## atomic fluorine adsorbed on the clean (110) facet of Mo, 0.89 adsorbates per nm²
r2SCAN+rVV10 results
shortest bond length between an F atom of the adsorbate and an Mo atom of the surface: 2.13 Å